1. orthorhombic CuHg2InS4 (Pmn21), Mg_In, in the growth limit that most favours this defect: r²SCAN with HSE06 band edges formation energy with Fermi level in mid gap 0.61 eV
2. orthorhombic Ca3AlP3 (Pnma), La_Ca, 4c site at fractional coordinates (0.07, 0.25, 0.1), growth optimized for forming this defect: r²SCAN with HSE06 band edges formation energy with Fermi level in mid gap -0.10 eV